FeMnSi (space group P6₃/mmc) by DFT-r2SCAN => net spin moment 1.40 μB per atom